{"compound": "MgTiIn2", "space_group": "P4/mmm, #123", "method": "r2SCAN", "electric field gradient V_zz at Mg [×10²¹ V/m²]": 0.77, "EFG asymmetry parameter η at the Mg site": 0.00, "Mg quadrupolar coupling constant C_Q (absolute value) [MHz]": 3.69, "highest nuclear quadrupole resonance frequency of magnesium [MHz]": 1.11, "electric field gradient V_zz at Ti [×10²¹ V/m²]": 1.70, "EFG asymmetry parameter η at the Ti site": 0.00}